DFT results

GaN (gallium nitride), fluorine interstitial defect adjacent to a tin dopant on a gallium site, charge 0, Cs symmetry, local vibrational mode: the 5th highest of 6, in a phonon gap; DFT-r2SCAN; KE(defect F)/KE(mode) 0.71; mode kinetic energy fraction on N at 2.29 Å from the defect's F 0.04; mode kinetic energy fraction on N at 2.30 Å from the defect's F 0.04; KE(N)/KE(mode) for N at 2.48 Å from defect F (higher ratio of 2 such atoms) 0.03; proportion of the vibrational mode's kinetic energy carried by an N neighbour 2.48 Å away from the F of the defect (lesser share of 2 such neighbours) 0.03; vibration angle of the defect's F atom with respect to the c-axis 88 degrees